Computed values

Q: What does HSE06 give for a (100)-oriented ordered CdS₀.₄Se₀.₆ surface (space group Imm2, orthorhombic) (4.2 Å slab)?
A: The surface formation energy is 0.27 J m-2.

Task: estimate the PBEsol result for a neutral vacancy on the Pt sublattice (next to 10 Mo and 2 W) in WMo₈Pt₃ (space group P2/m, monoclinic) (24-atom host supercell, chemical potentials taken from the elemental phases).
Answer: energy of formation 4.31 eV